DFT results

bare NiSi(010), in the setting Pnma, whose b is the shortest axis, reacted N2H4 (split into 2 × NH2 (on Si)), coverage 0.89 per nm² / r²SCAN on r²SCAN+rVV10 geometries (remark: the thin slab distorts; the surface is metastable, as it has a lower form; other products may be lower) / post-adsorption work function φ 4.15 eV